First-principles data

Crystal	Space group	System	Theory	Remark	Result
Pt₆AuCu₅	No. 71	(010) surface, 10.9-Å-thick slab	r2SCAN meta-GGA	-	surface energy 2.05 J/m2
LaScCuNi3	P3m1	-	DFT (PBEsol)	-	formation energy -0.28 eV/atom
Mg₈ScPt₆	No. 148	(10-11) surface, 12.3-Å-thick slab	DFT (PBEsol)	-	work function 3.73 eV
YPdGa₂	No. 63	neutral vacancy on the Pd sublattice (V_Pd), 32-atom cell, μi = μi(pure element)	r2SCAN+D3(BJ)+SOC	-	formation energy 2.63 eV
RbNaSe	P4/nmm	-	HSE06 hybrid DFT	-	calculated smallest direct gap 2.948 eV
Pb₂CdSSe₂	No. 107	(110) surface, 11.9-Å-thick slab	PET-OMat-S (machine-learned potential)	-	surface energy 0.10 J/m2
IrCo6	P-6m2	Fe substituting for Ir, 16.7% Fe	DFT (PBEsol)	-	lattice constant a 2.523 Å; lattice constant c 27.96 Å; mean distance from the doped site to its 12 nearest neighbours 2.530 Å; change in volume per atom -1.233 %
IrGe	No. 62	(100) surface, 13.9-Å-thick slab	SOGGA	-	density of states within about 0.2 eV of the Fermi level 0.555 states/eV per atom
YPdGa2Al4	P4/mmm	neutral Pd vacancy, 32-atom cell, from the pure elements	HSE06 hybrid DFT	doubtful: it includes the strain energy of another functional's geometry	formation energy 3.52 eV
SrYAuS₃	No. 11	-	PET-OMAD-S (machine-learned potential)	-	formation energy -1.62 eV/atom
L21 NbRu₂Al	-	Bi-for-Nb substitution (Bi_Nb), 1 in every 8 substituted	HSE06 hybrid DFT	-	substitution energy 3.10 eV
Mg₄Sn₃	No. 71	(100) surface, 8.1-Å-thick slab	r2SCAN meta-GGA	-	mean distance to the nearest neighbour 3.018 Å; distance between the film's outermost nuclei 6.537 Å; shortest distance between two atoms 2.944 Å
MgCu₂SiS₂Se₂	No. 5	N-for-S substitution (N_S), 1 in every 8 substituted	r2SCAN meta-GGA	doubtful	net spin moment of the cell 0.078 μB; largest spin moment on one atom 0.021 μB
Li2MgGeTe4	I-4	Br substituting for Te, 1 in 16	DFT (PBEsol)	-	calculated gap between filled and empty levels 0.106 eV
Pb2Sn2S3Se	P4mm	(110) surface, 5.9 Å film	r2SCAN meta-GGA	-	ionization energy 4.59 eV
Mg₂WMoO₆	No. 146	Ca-for-Mg substitution (Ca_Mg) (site 1 of 2), 1 in every 8 substituted	DFT (PBEsol)	-	substitution energy -1.02 eV
MnRh₄CuGa₂	No. 123	neutral vacancy on the Ga sublattice (V_Ga) (site 1 of 2), 32 atoms per supercell	r2SCAN meta-GGA	not the ground state	mean outward shift of the defect site's first shell of neighbours -0.037 Å; largest shift of a host atom 0.037 Å
Co₃Si	No. 63	(100) surface, 9.3-Å-thick slab	r2SCAN meta-GGA	-	net magnetic moment 1.01 μB/atom
Ti2Pt9Pd	P4/mmm	Cu substituting for Pt (site 3 of 4), 1 in 18	PET-OMat-S (machine-learned potential)	-	substitution energy 0.40 eV
Y₃Fe₄B₄C₃	No. 139	F-for-B substitution (F_B) (site 1 of 2), doped with 25% fluorine	r2SCAN meta-GGA	-	density of states within about 0.4 eV of the Fermi level 0.470 states/eV per atom; spin polarisation near the Fermi level -38.90 %; net spin moment of the cell 10.04 μB; largest spin moment on one atom 2.846 μB
BiAsSe₃	-	neutral vacancy on the Se sublattice (V_Se) (next to 3 Bi) in a sheet, 45-atom cell, μi = μi(pure element)	DFT (PBEsol)	doubtful	formation energy 0.99 eV
MgYAu2Zn2	P-3m1	(11-20) surface, 8.9 Å film	DFT-LDA	doubtful: it includes the strain energy of another functional's geometry	surface energy 1.67 J/m2
MgTiIrGa	No. 216	(110) surface, 6.6-Å-thick slab	HSEsol+SOC	-	work function 4.08 eV
HfP₂O₆ClF	No. 156	-	G0W0+BSE	-	binding energy of the lowest direct exciton 1.435 eV; energy of the lowest bright exciton 7.511 eV; refractive index at 589 nm with excitons 1.621
CaLa3Se4	Cmmm	neutral Se vacancy (next to 1 Ca and 5 La), 32-atom cell	r2SCAN meta-GGA	-	density of states within about 0.4 eV of the Fermi level 0.526 states/eV per atom
HfGaAl	No. 129	(100) surface, 3.8-Å-thick slab	PET-MAD-S 1.6 (machine-learned potential)	-	surface energy 1.71 J/m2
Mg20NiRh15Bi4	I4mm	-	r2SCAN meta-GGA	-	lattice constant a 6.374 Å; lattice constant c 33.16 Å
La₄Te₃S₅	No. 3	-	r2SCAN meta-GGA	-	mean distance from Te to its nearest neighbour 2.831 Å
Mo5Ag2	I4/mmm	neutral Ag vacancy, 35-atom cell	HSE06 hybrid DFT	-	density of states within about 0.4 eV of the Fermi level 0.546 states/eV per atom
InGa4AlSb6	Pm	Sn substituting for Al, 1 in 4	DFT (PBEsol)	-	calculated gap between filled and empty levels 0.000 eV
Rh₂CoAl	No. 225	-	HSE06 hybrid DFT	-	calculated band gap 0.00 eV
Mo₇Ag	No. 12	neutral vacancy on the Mo sublattice (V_Mo) (site 2 of 4), Ag-rich environment, 32 atoms per supercell	r2SCAN meta-GGA	-	formation energy 2.49 eV